First-principles data

Compound, Symmetry, Theory, mh* (harmonic average over directions) [m_e]
CdSnMgO3, P4mm, PBE+D3(BJ), 0.674